Calculated properties

Formula & Theory & Remark & Calculated electronic band gap of the insulating layer [eV] \\
\hline
a-Ba$_{0.6}$In$_{0.4}$O$_{1.2}$ on a 4H-SiC substrate & dielectric-dependent PBE0 & a learned potential made the glass & 3.709 \\